oxygen vacancy close to the interface between amorphous SiO2 and (010) β-Ga2O3, 5.3 Å into the β-Ga2O3 from interface 1, at a site bonded to 3 Ga by DFT-HSE06 (remark: one site in one model; a metastable level; this method missed its lab check) -> defect transition energy (+2/+1) measured upward from the top of the β-Ga2O3 valence band 3.23 eV, transition level below conduction band of β-Ga2O3 (+2/+1) 0.96 eV, (+2/+1) charge transition level above the a-SiO2 VBM 3.67 eV, depth of the (+2/+1) defect level below the conduction band edge of amorphous SiO2 3.80 eV, defect transition energy (+1/0) measured upward from the top of the β-Ga2O3 valence band 2.55 eV, transition level below conduction band of β-Ga2O3 (+1/0) 1.64 eV
oxygen vacancy close to the interface between amorphous Al2O3 and (-201) β-Ga2O3, 1.0 Å into the amorphous Al2O3 from interface 2 by HISS (remark: one site in one model; a metastable level in HSE06; the same calculation in HSE06 missed its lab check) -> defect transition energy (+1/0) measured upward from the top of the β-Ga2O3 valence band 4.77 eV